1. CoB (Cmcm), (010) surface: PET-MAD, on a structure that it relaxed and DFT didn't adsorption energy of Cl by a learned potential, which relaxed the structure -0.99 eV, adsorption energy of OH by a learned potential, which relaxed the structure 0.10 eV, adsorption energy of Cl less that of OH by a learned potential, which relaxed the structure -1.10 eV